LAK on r2SCAN geometries gives an O atom (bonded to 1 In and 2 Zn; 2.91 Å from the defect) at interstitial H (charge -1; as H on metal; nearest metals Ga at 1.7 Å, Zn at 1.7 Å, Zn at 3.4 Å, In at 3.6 Å and Zn at 3.6 Å) in a-InGaZnO4 at a low density of 4.75 g/cm³ (remark: such values missed their lab check; a learned potential made the glass; usually not the lowest form at this charge) a ¹⁷O C_Q of 4.49 MHz.